r2SCAN gives an O vacancy near the interface of amorphous La2O3 on amorphous SiO2 (4.0 Å into the amorphous La2O3 from interface 2, at a site bonded to 4 La) (remark: one site in one model; the glass itself may hold the carrier; the same calculation in HSE06 missed its lab check) a transition level above valence band of amorphous La2O3 (0/-1) of 3.52 eV.
HISS gives oxygen vacancy near the a-La2O3/a-HfO2 interface (site in the amorphous HfO2 film, 2.2 Å off interface 2, CN = 4 (Hf)) (remark: one site in one model; a metastable level in HSE06; the same calculation in HSE06 missed its lab check) a transition level above valence band of amorphous La2O3 (+1/0) of 3.78 eV.